Computed values

compound  symmetry  case  method  result
NiPdP4  P2/c  -  r²SCAN+rVV10  shear modulus 71 GPa; Young's modulus 178 GPa
Ni3Cu2Be4In  P4/nmm  -  r2SCAN meta-GGA  magnetic moment 0.0 μB per atom
Y2Mo4O15  P21/c  -  HSE06 hybrid DFT  calculated least direct gap 4.86 eV
TaW3C3  Pm-3m  -  r2SCAN meta-GGA  density 15.78 g/cm³; energy above competing phases 225 meV/atom; cohesive energy 7.89 eV/atom; states at Fermi level 0.38 per eV per atom
Er2Pt9Ga3  C2/c  (001) surface  r2SCAN meta-GGA  surface energy 1.6 J/m²
Cs7SbTe2  Immm  (101) surface  HSE06, as a correction to r²SCAN+rVV10  ionisation energy by HSE06 at the most stable face 1.80 eV; electron affinity by HSE06 0.81 eV
SrCaHf2O6  P42mc  -  r²SCAN+rVV10  magnetic moment 0.0 μB per atom
SnTiZr19Sb12N3  Cm  -  r2SCAN meta-GGA  formation energy -1.0 eV per atom